Calculated properties

Ga2SSe2 (Imm2), Se_S[0], 45-atom host supercell by DFT-HSE06 => average displacement of first-nearest-neighbor atoms away from the defect site 0.040 Å, maximum change in position of a host atom 0.052 Å
MgHf12Al3 (P4/mmm), neutral Hf vacancy (site 2 of 5), 32-atom cell by DFT-r2SCAN => average displacement of first-nearest-neighbor atoms away from the defect site -0.043 Å, maximum change in position of a host atom 0.108 Å
CaPd6Y (P-6m2), V_Pd[0] (site 2 of 2), 24-atom host supercell by DFT-r2SCAN => average displacement of first-nearest-neighbor atoms away from the defect site -0.010 Å, maximum change in position of a host atom 0.185 Å
SrCaBi6 (P4/mmm), neutral Bi-on-Ca antisite, 32-atom cell by DFT-r2SCAN => average displacement of first-nearest-neighbor atoms away from the defect site 0.009 Å, maximum change in position of a host atom 0.210 Å
Al3AuSi2Y3 (P31m), V_Au[0], 54-atom host supercell by DFT-r2SCAN => average displacement of first-nearest-neighbor atoms away from the defect site -0.137 Å, maximum change in position of a host atom 0.287 Å
ordered CdS0.2Se0.8 (I-4), V_Cd[0] (next to 1 S and 3 Se), 30-atom host supercell by DFT-r2SCAN => average displacement of first-nearest-neighbor atoms away from the defect site -0.135 Å, maximum change in position of a host atom 0.170 Å
ZrTi2N3 (I4/mmm), neutral Zr vacancy, 30-atom cell by DFT-r2SCAN => average displacement of first-nearest-neighbor atoms away from the defect site 0.082 Å, maximum change in position of a host atom 0.143 Å
Fe5NiPt6 (Cmmm), V_Fe[0] (site 2 of 3), 36-atom host supercell by DFT-r2SCAN => average displacement of first-nearest-neighbor atoms away from the defect site -0.030 Å, maximum change in position of a host atom 0.104 Å
Pd8PtSr3 (C2/m), V_Sr[0] (16-fold site), 36-atom host supercell by DFT-r2SCAN => average displacement of first-nearest-neighbor atoms away from the defect site -0.052 Å, maximum change in position of a host atom 0.328 Å
Ti2V11 (R-3m), v_V[0] (16-fold site), 52-atom host supercell by DFT-r2SCAN => average displacement of first-nearest-neighbor atoms away from the defect site 0.051 Å, maximum change in position of a host atom 0.225 Å
BiInNi2O6 (R3), neutral Ni vacancy (site 1 of 2), 40-atom cell by DFT-r2SCAN => average displacement of first-nearest-neighbor atoms away from the defect site 0.139 Å, maximum change in position of a host atom 0.511 Å
ordered Mg0.5Zn1.5LaAl2 (P-4m2), Mg_Al[0] (site 2 of 3), 30-atom host supercell by DFT-r2SCAN => average displacement of first-nearest-neighbor atoms away from the defect site 0.062 Å, maximum change in position of a host atom 0.065 Å
Cr3HfTi2N6 (P3m1), neutral N vacancy (site 2 of 6), 48-atom cell by DFT-r2SCAN => average displacement of first-nearest-neighbor atoms away from the defect site -0.005 Å, maximum change in position of a host atom 0.052 Å
C6Ta3TiV2 (P3m1), v_Ti[0], 48-atom host supercell by DFT-r2SCAN => average displacement of first-nearest-neighbor atoms away from the defect site 0.047 Å, maximum change in position of a host atom 0.155 Å
Ga4GeN6Zn (Cm), Ge_N[0] (site 3 of 4), 36-atom host supercell by DFT-r2SCAN => average displacement of first-nearest-neighbor atoms away from the defect site 0.296 Å, maximum change in position of a host atom 0.411 Å
NaCu2H2Se2O10 (C2/m), neutral O vacancy (site 1 of 4), 34-atom cell by DFT-r2SCAN => average displacement of first-nearest-neighbor atoms away from the defect site -1.122 Å, maximum change in position of a host atom 1.168 Å
Fe3GaNi4 (I4/mmm), Ga_Fe[0] (next to 4 Ga and 8 Ni), 32-atom host supercell by DFT-r2SCAN => average displacement of first-nearest-neighbor atoms away from the defect site 0.014 Å, maximum change in position of a host atom 0.036 Å
Pt2RhZn (Cmmm), V_Pt[0], 32-atom host supercell by DFT-r2SCAN => average displacement of first-nearest-neighbor atoms away from the defect site -0.054 Å, maximum change in position of a host atom 0.075 Å
Al4PSb3 (R3m), neutral Sb vacancy (site 1 of 3), 32-atom cell by DFT-r2SCAN => average displacement of first-nearest-neighbor atoms away from the defect site -0.201 Å, maximum change in position of a host atom 0.339 Å
Ca2In8Rh (P4/mmm), Rh_In[0] (site 3 of 3), 33-atom host supercell by DFT-r2SCAN => average displacement of first-nearest-neighbor atoms away from the defect site -0.117 Å, maximum change in position of a host atom 0.565 Å
Co14IrPt (P4/mmm), Ir_Co[0] (site 3 of 5), 32-atom host supercell by DFT-PBEsol => average displacement of first-nearest-neighbor atoms away from the defect site 0.034 Å, maximum change in position of a host atom 0.058 Å
HfMoN6Ti4 (C2/m), V_N[0] (next to 2 Hf and 4 Ti), 36-atom host supercell by DFT-r2SCAN => average displacement of first-nearest-neighbor atoms away from the defect site 0.054 Å, maximum change in position of a host atom 0.107 Å
CaGa2Pd4Y (P-6m2), Y_Ga[0], 32-atom host supercell by DFT-r2SCAN => average displacement of first-nearest-neighbor atoms away from the defect site 0.122 Å, maximum change in position of a host atom 0.168 Å
ordered In0.5Ga0.5Se0.25Te0.75 (P3m1), V_Se[0], 32-atom host supercell by rev-vdW-DF2 => average displacement of first-nearest-neighbor atoms away from the defect site 0.472 Å, maximum change in position of a host atom 0.927 Å